With DFT (r2SCAN), we obtain for a Zn atom (bonded to 4 O; 3.84 Å from the defect) at an O vacancy (charge 0; the missing O was bonded to 3 Ga; nearest metals Ga at 1.5 Å, Ga at 1.9 Å, Ga at 2.1 Å, Zn at 3.2 Å and Zn at 3.6 Å) in amorphous gallium zinc oxide with an atomic Ga:Zn ratio of 1:1 (remark: such values missed their lab check; a learned potential made the glass; includes a lasting rearrangement of the glass; the sign means little, as η is near 1) a nuclear quadrupole coupling constant C_Q of ⁶⁷Zn of -28.8 MHz and an EFG asymmetry parameter η of 0.95.